Calculated properties

PdAgLiF<sub>5</sub> (space group C2/c) | HSE06 | size of the largest magnetic moment inside any palladium atomic sphere: 0.59 μB
MoW<sub>8</sub> (space group I4/mmm) | r2SCAN | density of states at the Fermi energy including spin-orbit interaction: 0.36 per eV per atom